Formula; System; Functional; Ge-Ge distance (bond to the leaving group) [Å]; Magnitude of the imaginary frequency [cm-1]; Ge-O distance (forming bond) [Å]; Angle between the forming bond and the bond to the leaving group [degrees]
first transition state in the aqueous cleavage of the Ge-Ge bond of Ge(GeH3)(OH)2-GeH3 (a cluster model of germanium) by water; "6 further explicit waters, in pure water, direct path with no adduct; at this point: Ge-O forms, Ge-Ge breaks and H transfer"; B3LYP-D4/C-PCM; 3.406; 50; 1.831; 170